Computed values

Crystal	Symmetry	Case	Theory	Remark	Result	observed
tricopper germanide (Cu3Ge)	P-6m2, No. 187	+0.75% equibiaxial strain in (0001)	GGA-PBEsol	doubtful	energy relative to the unstrained structure 0.972 meV/atom	-
NbTa2C3	P-62m, No. 189	at 4 gigapascals	GGA-PBE	-	density of states at the Fermi level 0.638 states/eV per atom	-
Zn7MgS6Se2	P3m1, No. 156	-3% equibiaxial strain in (0001)	GGA-PBEsol	-	average electron effective mass 0.16 mₑ	-
Sc3B5N8	P3m1, No. 156	-	PET-OMat-S (machine-learned potential)	doubtful: it includes the strain energy of another functional's geometry	heat of formation -0.46 eV per atom	-
Cs2YAgF6	Fm-3m	+3% biaxial strain in the (110) plane	GGA-PBE	without LO-TO splitting	maximum zone-center phonon frequency (no LO-TO splitting) 453 cm^-1	-
PtNa2C2	P-3m1, No. 164	-	GGA-PBE	-	theoretical Eg 0.30 eV	-
rock-salt YSb	Fm-3m	at 2 GPa	GGA-PBE	-	average DOS within approximately ±0.2 eV of the Fermi level 0.143 states/eV per atom	-
nickel disilicide (NiSi2)	Fm-3m, No. 225	[001] axis strained uniaxially by +1.2%	GFN1-xTB (tight binding)	-	softest optical mode frequency at q = 0 (negative if unstable) 167.6 cm^-1	-
cubic potassium metaniobate	-	-	DFT-LDA	-	theoretical Eg 1.43 eV	-
tin(II) oxide (SnO)	-	nanosheet, in-plane strain: +1%, biaxial	GGA-PBE	-	energy relative to the unstrained structure 1.196 meV/atom; avg. in-plane σ2D (tension > 0) 0.705 N/m	-
Zr2HfCN2	P3m1, No. 156	-	GGA-PBE	-	average DOS within approximately ±0.2 eV of the Fermi level 0.301 states/eV per atom	-
SrHfBi2Sb4	P4/mmm	at 3 GPa	r2SCAN+rVV10	-	theoretical Eg 0.00 eV	-
Ti2NbN3	Immm	-	LAK	-	average DOS within approximately ±0.2 eV of the Fermi level 0.403 states/eV per atom	-
GaAlNP	P3m1	-	GGA-PBE	-	V/N 15.7 Å^3/atom	-
HfSnPb2O6	P4/mmm, No. 123	-	MACE-MPA-0 (machine-learned potential)	-	V/N 14.2 Å^3/atom	-
CuCr2O4	Fd-3m	+0.75% biaxial strain in the (111) plane	GGA-PBE	-	cell length a 8.394 Å; mass density 5.201 g/cm3; ⟨dNN⟩ 1.990 Å; shortest Cu nearest-neighbour distance 2.017 Å; first-shell Cu bond distance (max.) 2.024 Å; ε⊥ (normal to the (111) plane) -0.699 %	unstrained CuCr2O4 (spinel, Fd-3m): a = 8.35 Å; unstrained CuCr2O4 (tetragonal spinel, I41/amd): density = 5.4 g/cm³